DFT results

DFT-r2SCAN gives an O atom (bonded to 2 In and 1 Zn; 1.90 Å from the defect) at an O vacancy holding two H (charge 0; as two H on metals; the missing O was bonded to 4 In; nearest metals In at 2.1 Å, In at 2.3 Å, In at 2.3 Å, In at 2.5 Å and Zn at 3.5 Å) in low-density amorphous InGaZnO4 (5.53 g/cm³) (remark: such values missed their lab check; a learned potential made the glass; the structure isn't a minimum in HSE06; the sign means little, as η is near 1) a ¹⁷O QCC (C_Q) of 4.60 MHz and an asymmetry parameter η of the electric field gradient tensor of 0.94.